Computed values

CGaMoRe (P3̄m1, no. 164) | HISS | calculated energy gap 0.00 eV
Be₄Mg₂Se₃Te₃ (P3m1, no. 156), in the unit cell of Cd₂Be₄Se₃Te₃ | LDA | calculated energy gap 1.13 eV
Ag₇Ni₂ (I4/mmm, no. 139) | PBEsol | cell volume per atom 15.2 A^3/atom
As₄C₂O₄Se₃ (C2/c, no. 15) | rVV10 | calculated energy gap 0.35 eV